Task: estimate the DFT-HSE06 result for beta-SbO2 in C2/c.
Answer: theoretical band gap Eg 3.6 eV
When SbO2 (phase not stated) is measured, the optical gap is 2.95 eV (UV spectroscopy).

Task: estimate the DFT-r2SCAN result for sodium azanide in P4_222.
Answer: total magnetic moment per atom 0.0 μB/atom

Q: What does r²SCAN+U+rVV10 give for Co2KO3 in P2_1?
A: The average volume per atom is 14 Å^3/atom.

Task: estimate the PBE+U result for SrMn2O4 in Ama2.
Answer: heat of formation -2.3 eV per atom

Q: What does r²SCAN+rVV10 give for BiLiTe2 in R-3m?
A: The theoretical band gap Eg is 1.4 eV.

Task: estimate the DFT-r2SCAN result for InCo2Te3 in I-4m2.
Answer: crystallographic density Dx 5.86 g/cm^3, cohesive energy per atom 3.25 eV per atom and density of states at the Fermi level 0.24 per eV per atom

Task: estimate the DFT-r2SCAN result for Ni2ScSbO6 in R3.
Answer: crystallographic density Dx 5.84 g/cm^3, signed distance to the hull of all other phases (positive above) -7 meV per atom and cohesive energy per atom 5.30 eV per atom

Task: estimate the DFT-PBE result for rubidium pentafluoroantimonate(III) in Cmcm.
Answer: average volume per atom 21 Å^3/atom

Q: What does DFT-r2SCAN give for rock-salt CsH in Fm-3m?
A: The crystallographic density Dx is 3.43 g/cm^3, the signed distance to the hull of all other phases (positive above) is -260 meV per atom and the cohesive energy per atom is 1.77 eV per atom.
In the lab, it shows a density of 3.41 g/cm³ (cubic) and a cohesive energy of 82.7 kcal/mol (298 K).

Task: estimate the r²SCAN+rVV10 result for Ag2Ba2C3S3 in R-3m.
Answer: total magnetic moment per atom 0.0 μB/atom

Task: estimate the r²SCAN+U result for Ba2FeOsO6 in C2/m.
Answer: highest magnetic moment on any atom 3.81 μ_B and μ_0M_s 0.00 T

Q: What does r²SCAN+U give for Mn2TeO6 in P42/mnm?
A: The heat of formation is -1.7 eV per atom.

Task: estimate the r²SCAN with spin-orbit coupling result for Sr2RhH5 in I4mm.
Answer: ΔE_valley (VBM, r2SCAN) 0.000 meV

Task: estimate the r²SCAN+D4 result for lutetium oxide chloride in P4/nmm.
Answer: average volume per atom 16 Å^3/atom

Task: estimate the DFT-r2SCAN result for HfPdSi in Pnma.
Answer: crystallographic density Dx 10.81 g/cm^3, signed distance to the hull of all other phases (positive above) -82 meV per atom, cohesive energy per atom 6.02 eV per atom and density of states at the Fermi level 0.06 per eV per atom

Q: What does DFT-r2SCAN give for Rh4Mn2Se3S5 in R3m?
A: The heat of formation is -0.7 eV per atom.